DFT results

InAl4N5 in I-4, no. 82, H interstitial / r2SCAN / change in cell volume induced by one extra hydrogen atom: 6.2 Å3 / total magnetic moment of the cell with one extra H atom relative to the pristine cell: 0.96 μB